DFT results

We ran HSE06-D3(BJ) on r²SCAN+rVV10 geometries on one HF molecule on free-standing monolayer h-BN with a ten-atom hole (two fused rings) whose 8 rim atoms each carry one H (the relaxed defect's two sides differ, and one is called the upper, at the transition state for passing through) and found that its computed E_LUMO − E_HOMO at Γ (94 sheet atoms per periodic cell) is 5.41 eV. When a pristine freestanding hexagonal SiO2 bilayer with one NH3 molecule on it (in its well within the opening) is calculated with HSE06-D3(BJ) on r²SCAN+rVV10 geometries, the computed E_LUMO − E_HOMO at Γ (84 sheet atoms per periodic cell) is 6.65 eV.